| Compound | Functional | Height of Co above the clean surface's top atoms [Å] | Displacement of Co from the lattice site [Å] | Distance from Co to the nearest Ir [Å] | Bader charge of Co [e] | Change in the slab's magnetic moment [μB] | Largest displacement of a host atom [Å] |
|---|---|---|---|---|---|---|---|
| substitutional Co at a lattice site 0.7 Å below the stepped Ir(211) surface | rev-vdW-DF2 | -0.78 | 0.07 | 2.59 | 0.42 | 2.3 | 0.08 |